DFT results

silylated SiO2 (α-cristobalite, (101) face) with 2.4 –OSi(CH₃)₃ and 2.4 residual OH per nm², O atom (in C4H8O; bonded to C, and to Si of the surface) of reacted butanal (turned into C5H11O (with CH3 from the slab, on Si)), adsorbed at a surface density of 0.61 × 10¹⁴ per cm² by HSE06 ΔSCF on r2SCAN+rVV10 geometries (remark: its lab check passed, but had no case like this; one of several forms of this termination; other products may be lower) => binding energy Eb of the oxygen 1s level with respect to the vacuum level of the surface without adsorbates (calibrated to one measured line) 536.45 eV, O 1s binding energy shift relative to the substrate peak -0.78 eV
pristine α-Al2O3(0001), surface O atom (bonded to 2 Al, and to Si of the adsorbate; 0.2 Å above the adsorbate-free surface's top heavy atom) beside intact adsorbed SiH2(NEt2)2, adsorbed at a surface density of 0.73 × 10¹⁴ per cm² by r2SCAN ΔSCF on r2SCAN+rVV10 geometries (remark: its lab check passed, but had no case like this; partly dissociated, with a bond stretched by over 18%) => binding energy Eb of the oxygen 1s level with respect to the vacuum level of the surface without adsorbates (calibrated to one measured line) 536.74 eV, O 1s binding energy shift relative to the substrate peak 1.40 eV, initial-state term of ΔEB(O 1s) relative to the substrate line 1.36 eV, final-state term of ΔEB(O 1s) relative to the substrate peak 0.04 eV
amorphous HfO2 with 6.7 OH groups/nm², surface O atom (bonded to Hf, and to Zr of the adsorbate; accepting an H bond from O; 1.3 Å below the adsorbate-free surface's top heavy atom) beside intact adsorbed ZrCl4, adsorbed at a surface density of 0.84 × 10¹⁴ per cm² by HSE06 ΔSCF on r2SCAN+rVV10 geometries (remark: its lab check passed, but had no case like this; one small patch, and a learned potential made the glass; a bond of the surface opens) => binding energy Eb of the oxygen 1s level with respect to the vacuum level of the surface without adsorbates (calibrated to one measured line) 534.68 eV, O 1s binding energy shift relative to the substrate peak 0.33 eV